compound & system & method & remark & dopant solution energy (H₂O and hexagonal La₂O₃ consumed, monoclinic HfO₂ formed) [eV per La] \\
\hline
isolated slab with 6 metal-atom layers built from bulk P21/c HfO₂ in the (-111) orientation & with 2 H2O taken up on each face, doped with 1 La for Hf and 1 interstitial H per 44 Å² cell, dopants in the outermost cation layer & r2SCAN+rVV10 & not checked against measurements & -0.718 \\